Computed values

Task: estimate the HISS + one-dimensional multiphonon theory with HSE06 coupling result for interstitial hydrogen paired with interstitial hydrogen (H_i–H_i) in alpha-quartz silica (spin-polarized, total moment 1 μB at charge state -1 and 0 μB at charge state -2) (remark: one charge is never the lowest (negative U); the pair isn't bound at some charges; one vibration describes it poorly; the repulsion is overstated; depends on where the coupling is taken; such values missed their lab check badly, and real capture can be far faster).
Answer: electron-capture cross section of the -1 charge state at room temperature, direct multiphonon process 2.5e-20 cm²

Q: What does transition-state theory on optB88-vdW//r2SCAN+rVV10 give for the reaction O-H* + HfCl4 → O-HfCl3* + HCl at a full inhibitor layer of (dimethylamino)trimethylsilane (bound by SiMe3(NMe2) + H* → SiC3H9* + C2H7N; 2.8 per nm²) on Cu2O(100) with a bridging OH density of 5.6 nm⁻², as a model of the native oxide on Cu (supercell area 1.43 nm², p_gas = 10 Pa) (remark: not checked against measurements; from a constrained structure, not a true saddle; the products lie above the transition state; with estimated vibrations)?
A: The log10[k(250 °C)/s⁻¹] for the adsorbed precursor state reacting is -0.4.

Q: What does optB88-vdW//r2SCAN+rVV10 give for bis(cyclopentadienyl)ruthenium adsorbed on 4H-SiC(0001), with one H on each top Si atom (0.98 nm² cell) (remark: not checked against measurements; on the hexagonally stacked one of this polytype's two terraces)?
A: The molecular adsorption energy (negative if bound) is -0.52 eV.

Q: What does r2SCAN give for an O atom (bonded to 3 Ga; 3.16 Å from the defect) at an O vacancy holding one H (charge -1; as H on metal; the missing O was bonded to 2 Ga and 1 Zn; nearest metals Ga at 1.2 Å, Ga at 1.8 Å, Zn at 2.5 Å, Ga at 3.3 Å and Ga at 3.3 Å) in amorphous oxide of Ga and Zn in the atomic ratio 5:1 (remark: such values missed their lab check; a learned potential made the glass; metals trap two of the electrons, and in HSE06 such forms are almost never as stable as charge +1)?
A: The ¹⁷O QCC (C_Q) is 3.47 MHz and the asymmetry parameter η of the electric field gradient tensor is 0.36.

Q: What does r2SCAN+rVV10 give for a bilayer of H-MoSTe (S-Mo-Te from the bottom) on WSe2 sliding from AbA BcB to AbA CaC stacking (atomic planes listed from the bottom, A/B/C for anions, layers strained to share one in-plane unit cell) (remark: not checked against measurements)?
A: The unit cell length a is 3.325 Å, the isotropic in-plane strain imposed on the WSe2 layer is 0.66 %, the biaxial strain of the H-MoSTe (S-Mo-Te from the bottom) layer is -0.74 %, the magnitude of the electrostatic potential step across a lone H-MoSTe layer on this lattice is 1.536 V, the change in the electrostatic potential rise from the vacuum below to the vacuum above is 132.1 mV and the switchable 2D polarization (half the absolute change in out-of-plane dipole moment per unit area) is 0.585 pC/m.

Task: estimate the r2SCAN+rVV10 result for MoCl5 adsorbed on a full inhibitor layer of thiophene (bound by thiophene → C4H4S*; 2.7 per nm²), less one molecule per cell, on clean W(110) (lateral cell area: 1.48 nm²) (remark: not checked against measurements).
Answer: molecular adsorption energy (negative if bound) -4.51 eV

Q: What does r2SCAN give for an O vacancy occupied by two H in amorphous In-Ga-Zn oxide with In:Ga:Zn = 1:4:1 (8 sites able to capture electrons sampled, EF − E_CBM = 0) (remark: a learned potential made the glass; not checked against measurements)?
A: The percentage of sites whose stable charge state is +2 is 88 % and the percentage of sites whose stable charge state is 0 is 12 %.

Task: estimate the HSE06 on r2SCAN geometries result for an O atom (bonded to 3 In and 1 Ga; 2.89 Å from the defect) at interstitial H (charge +1; as a hydroxyl; nearest metals Zn at 2.5 Å, In at 2.6 Å, Ga at 2.6 Å, Zn at 2.6 Å and Zn at 2.8 Å) in a-InGaZnO4 at a low density of 4.75 g/cm³ (remark: such values missed their lab check; a learned potential made the glass; includes a lasting rearrangement of the glass).
Answer: ¹⁷O QCC (C_Q) 1.10 MHz

Q: What does LAK on r2SCAN geometries give for an O atom (bonded to 4 In; 2.91 Å from the defect) at interstitial H (charge -1; as a hydroxyl; nearest metals In at 2.6 Å, In at 2.6 Å, In at 2.6 Å, In at 2.8 Å and In at 3.1 Å) in amorphous In-Ga oxide (In:Ga = 3:1) (remark: such values missed their lab check; a learned potential made the glass; it may ionize in a larger cell; metals trap two of the electrons, and in HSE06 such forms are almost never as stable as charge +1; includes a lasting rearrangement of the glass)?
A: The ¹⁷O QCC (C_Q) is 2.35 MHz.

Q: What does r2SCAN+rVV10 give for Ce-substituted Pbca HfO2 (antipolar orthorhombic), Ce/(all cations) = 9.38% (stress-free, Hf29Ce3O64 SQS supercell, one configuration)?
A: The cell volume per cation is 33.64 Å³.

Q: What does r2SCAN give for a Ga atom (neighbours O at 1.83, 1.85 and 1.86 Å; nearest metal Zn at 2.88 Å; 1.85 Å from the defect) with the most spin in its sphere at an O vacancy (charge +1; the missing O was bonded to 1 In, 1 Ga and 2 Zn; nearest metals Ga at 1.9 Å, Zn at 2.0 Å, Zn at 2.3 Å, In at 2.8 Å and Ga at 3.5 Å) in amorphous oxide with a metal composition of In:Ga:Zn = 1:3:6 (remark: a learned potential made the glass; this form is never the stable one in HSE06)?
A: The integrated s spin density within the atom's PAW sphere is 0.052 electrons, the α minus β p-electron population in the atom's PAW sphere is 0.075 electrons and the l = 2 spin population in the atom's PAW augmentation sphere is 0.013 electrons.

Q: What does ωB97X-D3(BJ) give for gaseous GaMe3(NCMe)⁺ (doublet, cation of: (acetonitrile)trimethylgallium)?
A: The max. bond angle C-Ga-N is 104 deg.